Simulation summary

| Crystal | Symmetry | Method | Formation energy from the elements [eV atom⁻¹] |
|---|---|---|---|
| MoTi5N6 | C2/m | DFT-r2SCAN | -1.68 |
| CoVNb | Amm2 | DFT-r2SCAN | -0.11 |
| RuMn2Si | F-43m | DFT-r2SCAN | -0.37 |
| SrPd3Zn2 | P6/mmm | DFT-r2SCAN | -0.68 |